Calculated properties

Within HSE06, with a core hole, Ba8Al16O31 in P1, no. 1 (element: O) is found to have a difference between the highest and lowest site-resolved oxygen 1s binding energies in HSE06 of 0.57 eV.